DFT results

formula; space group; system; method; remark; result
bare Cu(111); -; O atom (bonded to O, and to 2 Cu of the surface) of intact adsorbed HO2, coverage 1.14 per nm²; r²SCAN+rVV10; at best metastable, as a reacted form is lower; "bond distance R(O–O) 1.53 Å; shortest O–Cu bond length to the surface 1.98 Å; d_max(O–Cu) to the surface 1.99 Å; vertical offset Δz from the highest non-H atom of the pre-adsorption surface 1.5 Å"
beta-gallium oxide; C2/m; oxygen-germanium pair (O_i–Ge_Ga), q = +1, 6-coordinate Ga and 3-coordinate O sites, point group C1; r2SCAN; -; "O-O bond distance at the defect site 1.427 Å; net spin magnetic moment 0 μB"
bare hexagonal La2O3(0001); -; "surface O atom (bonded to O and 3 La; 1.4 Å below the adsorbate-free surface's top heavy atom) beside reacted ClF3 (split into ClF (on La) and 2 × F (on La)), coverage 0.83 per nm²"; r²SCAN+rVV10; other products may be lower; "bond distance R(O–O) 1.48 Å; shortest O–La bond length 2.42 Å; maximum O–La bond length 2.51 Å"
HZO; Pc; oxygen-oxygen pair (O_i–O_i), orthorhombic (polar), (001) planes occupied alternately by Hf and Zr, defect charge +2, O site with CN = 3, C1 local symmetry; r2SCAN; the structure may be metastable in r2SCAN; "bond length O-O (the 3rd shortest at the defect, 96-site cell, one k-point) 1.476 Å; 2nd-shortest O-O bond length at the defect, 96-site cell, single k-point 1.464 Å; d(O–O) (shortest at the defect, 96-site supercell, one k-point) 1.458 Å; net spin magnetic moment 0 μB"
α-cristobalite SiO2(101) with 4.9 Si-H groups per nm²; -; "O atom (in HO2; bonded to O, and to Si of the surface) of reacted O2 (turned into HO2 (with H from the slab, on Si)), θ = 0.61 nm⁻²"; r²SCAN+rVV10; other products may be lower; "bond distance R(O–O) 1.47 Å; interatomic distance of the O-Si bond (adsorbate to substrate) 1.65 Å; vertical offset Δz from the highest non-H atom of the pre-adsorption surface 1.5 Å"
clean monoclinic HfO2(001) surface; -; "O atom (in HO2; bonded to O, and to Hf of the surface) of reacted H2O2 (split into HO2 (on Hf) and H (on O)), θ = 0.95 nm⁻²"; r²SCAN+rVV10; "the surface is metastable, as it has a lower form; other products may be lower"; "bond distance R(O–O) 1.49 Å; interatomic distance of the O-Hf bond (adsorbate to substrate) 2.09 Å; vertical offset Δz from the highest non-H atom of the pre-adsorption surface 0.2 Å"